Simulation summary

65SiO₂–24GeO₂–11ZrO₂ glass (mol%) / r²SCAN with HSE06's shift (remark: a learned potential made the glass) / calculated Tauc gap 6.084 eV / real part of the refractive index at 633 nm 1.558
80SiO₂–20BaO glass (mol%) / r²SCAN with HSE06's shift (remark: a learned potential made the glass) / calculated Tauc gap 6.370 eV / real part of the refractive index at 633 nm 1.545
55HfO₂–45SiO₂ glass (mol%) / r²SCAN with HSE06's shift (remark: a learned potential made the glass) / calculated Tauc gap 5.902 eV / real part of the refractive index at 633 nm 1.803
Hf₀.₇₉Si₀.₂₁O₁.₆₀₇N₀.₂₆₂ glass / r²SCAN with HSE06's shift (remark: a learned potential made the glass) / calculated Tauc gap 4.499 eV / real part of the refractive index at 633 nm 2.086
Sb₄₉Ge₁₇Te₃₄ glass / r²SCAN with HSE06's shift (remark: a learned potential made the glass; this method failed a lab check: Tauc gap, between like materials) / calculated Tauc gap 0.305 eV
amorphous Ge41Sb7Se28S24 / r²SCAN with HSE06's shift (remark: a learned potential made the glass; this method failed a lab check: Tauc gap, between like materials) / calculated Tauc gap 1.044 eV
Si₀.₇₃Ca₀.₂₇O₀.₉₅₇N₀.₅₁₅ glass / r²SCAN with HSE06's shift (remark: a learned potential made the glass) / calculated Tauc gap 5.357 eV / real part of the refractive index at 633 nm 1.742
La₀.₅₅Si₀.₂₃Al₀.₂₂O₀.₈₂₄N₀.₅₂₇ glass / r²SCAN with HSE06's shift (remark: a learned potential made the glass) / calculated Tauc gap 3.668 eV / real part of the refractive index at 633 nm 2.117
59Ta₂O₅–41Al₂O₃ glass (mol%) / r²SCAN with HSE06's shift (remark: a learned potential made the glass) / calculated Tauc gap 4.892 eV / real part of the refractive index at 633 nm 1.925
73.1GeO₂–19.8Al₂O₃–7.2TiO₂ glass (mol%) / r²SCAN with HSE06's shift (remark: a learned potential made the glass) / calculated Tauc gap 4.567 eV / real part of the refractive index at 633 nm 1.724
55HfO₂–37SiO₂–8ZrO₂ glass (mol%) / r²SCAN with HSE06's shift (remark: a learned potential made the glass) / calculated Tauc gap 5.808 eV / real part of the refractive index at 633 nm 1.841
84.4SiO₂–15.6B₂O₃ glass (mol%) / r²SCAN with HSE06's shift (remark: a learned potential made the glass) / calculated Tauc gap 8.101 eV / real part of the refractive index at 633 nm 1.458
Si₂₆Ge₁₂S₅₃Te₉ glass / r²SCAN with HSE06's shift (remark: a learned potential made the glass; this method failed a lab check: Tauc gap, between like materials) / calculated Tauc gap 2.025 eV
58Al₂O₃–42Y₂O₃ glass (mol%) / r²SCAN with HSE06's shift (remark: a learned potential made the glass) / calculated Tauc gap 5.672 eV / real part of the refractive index at 633 nm 1.814
66HfO₂–23BaO–11ZrO₂ glass (mol%) / r²SCAN with HSE06's shift (remark: a learned potential made the glass) / calculated Tauc gap 5.377 eV / real part of the refractive index at 633 nm 1.987
amorphous Ge24Sb15Se42Te19 / r²SCAN with HSE06's shift (remark: a learned potential made the glass; this method failed a lab check: Tauc gap, between like materials) / calculated Tauc gap 1.061 eV